Mg$_3$ZnS$_3$Se [Pmm2, orthorhombic] (-2% biaxial strain in the (001) plane) was studied in PBEsol (remark: without LO-TO splitting), where its highest zone-center phonon equals 359 cm⁻¹. Within SCAN, In2NP [P3m1] is found to have a density of states within about 0.2 eV of the Fermi level of 0.103 states/eV per atom. Within r2SCAN, BaRbFe4As4 [Cmmm] (spins ferromagnetic) is found to have a magnetic moment of 0.86 μB per atom. Within PBE, a nanosheet of HfTaTe$_4$ (+3% biaxial strain in its plane) is found to have a density of states within about 0.2 eV of the Fermi level of 0.532 states/eV per atom, an energy relative to the unstrained cell of 14.02 meV/atom and a mean in-plane stress, positive in tension of 1.802 N/m. RuCoNi$_3$Al$_5$ [Amm2, orthorhombic] (+3% uniaxial strain along [010]) was studied in PBEsol, where its magnetic moment equals 0.06 μB per atom. Within PBEsol, BC2As [Pmm2] (+2% biaxial strain in the (100) plane) is found to have a density of states within about 0.2 eV of the Fermi level of 0.032 states/eV per atom, an energy relative to the unstrained cell of 13.92 meV/atom and a mean in-plane stress, positive in tension of 11.81 GPa. Within PBE, Ga$_4$P$_2$AsSb [Cm, monoclinic] is found to have a volume of 23.7 Å³ per atom. titanium(IV) oxide [Fd-3m, cubic] was studied in PBEsol, where its highest zone-centre vibration of the computed cell equals 997.3 cm⁻¹. Within MACE-MPA-0 (machine-learned potential), MgCdSn2O6 [Pmn21] is found to have a formation energy of -1.86 eV per atom. PdNiSi$_2$ [Pmc2$_1$, orthorhombic] (-1% uniaxial strain along [001]) was studied in PBEsol, where its lattice constant a equals 3.397 Å, its lattice constant b equals 5.839 Å, its lattice constant c equals 5.293 Å, its density equals 7.000 g/cm³, its mean distance to the nearest neighbour equals 2.324 Å and its shortest distance from Pd to its first shell of neighbours equals 2.388 Å. Within PET-OMat-S (machine-learned potential), TiPt$_2$NiSi$_4$ [Pm, monoclinic] (+2.4% biaxial strain in the (010) plane) is found to have a volume of 14.8 Å³ per atom. HfNb$_3$S$_8$ [I-42m, tetragonal] was studied in r2SCAN, where its calculated band gap equals 0.00 eV.